First-principles data

compound & symmetry & system & method & result \\
\hline
Sr3AlNbO7 & I4mm & -0.5% biaxial strain in the (001) plane & MACE-MPA-0 (machine-learned potential) & volume 13.8 Å³/atom \\
GaSbP$_2$ & #115 & - & DFT (PBEsol) & density of states within about 0.2 eV of the Fermi level 0.496 states/eV per atom; mean Fermi velocity 5.521 10⁵ m/s \\